Simulation summary

Task: estimate the DFT (r2SCAN) result for Sc₄IrCu₂Al (0001) (No. 166) (Sc-terminated, with Ir beneath).
Answer: work function 2.94 eV

Task: estimate the DFT (r2SCAN) result for Ir₄ZnB₃ (011) (No. 47) (Ir-terminated, with B, Ir, B, Ir and B beneath).
Answer: work function 4.94 eV

Q: What does DFT (r2SCAN) give for Co₂Si₃ (001) (No. 116) (terminated by half a layer of CoSi₂, with Co beneath)?
A: The work function is 4.74 eV.

Task: estimate the DFT (r2SCAN) result for LaCrGe₃ (0001) (No. 194) (LaGe₃-terminated, with Cr beneath).
Answer: work function 3.93 eV